Q: What does RPBE//r2SCAN+rVV10 give for the removal of one surface atom as H2O(g) on initially clean Cu2O(111) with 4.8 adsorbed HBr molecules per nm² (1.24 nm² cell) (remark: not checked against measurements; a rebuilt layer, which a real surface needn't reach; an upper bound)?
A: The removal energy at the easiest site found, with any ligands taken from the surface is 0.25 eV.

Q: What does r2SCAN+rVV10 give for the removal of one surface atom as ZrCl4(g) on restructured bare (001) surface of monoclinic ZrO2 following uptake of 5.6 HCl per nm² (1.07 nm² cell) (remark: not checked against measurements; a rebuilt layer, which a real surface needn't reach; an upper bound)?
A: The removal energy at the easiest site found, with any ligands taken from the surface is 4.59 eV.

Q: What does rev-vdW-DF2//r2SCAN+rVV10 give for the removal of one surface atom as Ti(g) on C54-TiSi2(001), restructured from the clean surface, after adsorbing 7.7 N per nm² (1.57 nm² cell) (remark: not checked against measurements; a rebuilt layer, which a real surface needn't reach; an upper bound)?
A: The removal energy at the easiest site found, with any ligands taken from the surface is 6.87 eV.

Task: estimate the HSE06//r2SCAN+rVV10 result for the removal of one surface atom as SiBr(g) on silicon (111) surface, initially bare with a (2×2) adatom and rest-atom structure, with 7.8 × 10¹⁴ Br atoms/cm² adsorbed (1.53 nm² cell) (remark: not checked against measurements; a rebuilt layer, which a real surface needn't reach; an upper bound).
Answer: removal energy at the easiest site found, with any ligands taken from the surface 4.14 eV

Task: estimate the rev-vdW-DF2//r2SCAN+rVV10 result for the removal of one surface atom as Rh(g) on initially clean Rh(111) after adsorption of 1.3 N atoms per nm² (0.75 nm² cell) (remark: not checked against measurements; an upper bound; its electronic state is in doubt; r2SCAN+rVV10's magnetism here may be an artefact).
Answer: removal energy at the easiest site found, with any ligands taken from the surface 7.77 eV

Q: What does r2SCAN+rVV10 give for the removal of one surface atom as GeBr(g) on mixed H/Br-terminated Ge(100)-(2×1), made from the one-H-per-dimer-atom surface by replacing 4.7 H per nm² with Br (1.28 nm² cell) (remark: not checked against measurements; an upper bound)?
A: The removal energy at the easiest site found, with any ligands taken from the surface is 4.78 eV.

Task: estimate the r2SCAN+rVV10 result for the removal of one surface atom as SiI(g) on initially bare 4H-SiC(11-20), after adsorbing 3.7 I per nm² (1.07 nm² cell) (remark: not checked against measurements; an upper bound).
Answer: removal energy at the easiest site found, with any ligands taken from the surface 8.71 eV

Task: estimate the RPBE//r2SCAN+rVV10 result for the removal of one surface atom as WF(g) on initially clean W(100) after adsorption of 2.5 F atoms per nm² (0.80 nm² cell) (remark: not checked against measurements; an upper bound; r2SCAN+rVV10's magnetism here may be an artefact).
Answer: removal energy at the easiest site found, with any ligands taken from the surface 7.75 eV

Task: estimate the r2SCAN+rVV10 result for the removal of one surface atom as H2O(g) on HF/GeO2(110) (rutile, 8.4 molecules nm⁻² adsorbed on the clean surface) (1.07 nm² cell) (remark: not checked against measurements; an upper bound; sensitive to the slab's thickness).
Answer: removal energy at the easiest site found, with any ligands taken from the surface 1.00 eV

Q: What does RPBE//r2SCAN+rVV10 give for the removal of one surface atom as AsF3(g) on initially bare GaAs(110), after adsorbing 22.2 F per nm² (1.35 nm² cell) (remark: not checked against measurements; a rebuilt layer, which a real surface needn't reach; an upper bound)?
A: The removal energy at the easiest site found, with any ligands taken from the surface is 0.38 eV.

Task: estimate the HSE06//r2SCAN+rVV10 result for the removal of one surface atom as InO(g) on initially clean InP(110) after adsorption of 24.5 O atoms per nm² (1.47 nm² cell) (remark: not checked against measurements; a rebuilt layer, which a real surface needn't reach; an upper bound).
Answer: removal energy at the easiest site found, with any ligands taken from the surface 4.99 eV

Q: What does RPBE//r2SCAN+rVV10 give for the removal of one surface atom as YCl3(g) on initially clean bixbyite Y2O3(111) with 3.1 O atoms per nm² each replaced by 2 Cl (1.94 nm² cell) (remark: not checked against measurements; a rebuilt layer, which a real surface needn't reach; an upper bound)?
A: The removal energy at the easiest site found, with any ligands taken from the surface is 5.01 eV.

Task: estimate the RPBE//r2SCAN+rVV10 result for the removal of one surface atom as GaCl3(g) on initially clean In0.5Ga0.5As(110) after adsorption of 2.7 Cl atoms per nm² (1.46 nm² cell) (remark: not checked against measurements; a rebuilt layer, which a real surface needn't reach; an upper bound; the alloy is an ordered stand-in).
Answer: removal energy at the easiest site found, with any ligands taken from the surface 1.44 eV

Q: What does r2SCAN+rVV10 give for the removal of one surface atom as C(g) on diamond(111), with one H on each top C atom, after adsorbing 2.3 O per nm² (0.88 nm² cell) (remark: not checked against measurements; an upper bound)?
A: The removal energy at the easiest site found, with any ligands taken from the surface is 12.22 eV.

Q: What does RPBE//r2SCAN+rVV10 give for the removal of one surface atom as GaCl3(g) on initially clean GaN(10-10) after adsorption of 8.1 Cl atoms per nm² (0.99 nm² cell) (remark: not checked against measurements; a rebuilt layer, which a real surface needn't reach; an upper bound)?
A: The removal energy at the easiest site found, with any ligands taken from the surface is 1.19 eV.

Q: What does RPBE//r2SCAN+rVV10 give for the removal of one surface atom as SiF4(g) on rearranged form of amorphous Si3N4 with F and NH, after adsorbing 1.7 HF per nm² (1.16 nm² cell) (remark: not checked against measurements; a rebuilt layer, which a real surface needn't reach; an upper bound; one patch of a glass that a learned potential made)?
A: The removal energy at the easiest site found, with any ligands taken from the surface is 4.77 eV.